Calculated properties

formula  space group  system  functional  remark  surface energy σ [J m⁻²]
MgPd5Te2  I4/mmm  (001) surface  GGA-PBEsol  -  0.13
trigonal Pb4AsP3  P-3, No. 147  (0001) slab  r2SCAN+rVV10  -  0.19
chalcopyrite cadmium tin arsenide  -  (211) slab  r2SCAN+rVV10  -  0.72
hexagonal Zn2Mo3O8  P63mc, No. 186  (10-10) slab  r2SCAN+U  -  1.93
tetragonal FeGa2Al  P-421m, No. 113  (001) slab, without spin polarization  r²SCAN  may be polar  1.74
orthorhombic Co3NiB2  Pma2, No. 28  (111) slab  r²SCAN  -  2.84
orthorhombic TiWO4  Cmmm, No. 65  (010) slab  r2SCAN+rVV10  -  1.32
rhombohedral Sc4Ti3O12  R3m, No. 160  (10-11) slab  r²SCAN  -  0.88